First-principles data

Ni at the coincidence interface of Ir(111) with Ta-terminated WC-type TaN(0001), most stable site, one solute atom per 1.02 nm², matched at 16:13 surface cells, rotated by 13.9°, TaN strained by 2.7% and 2.7% / r2SCAN meta-GGA (remark: an idealized interface, with no sites tried inside the TaN) / closest Ni-Ta separation at the solute atom 2.46 Å / closest Ni-Ir separation at the solute atom 2.57 Å / Bader charge of the Ni solute 0.07 e / magnetic moment of the Ni solute (Hirshfeld) 0.00 μ_B / Voronoi cell volume of the Ni solute 14.0 Å^3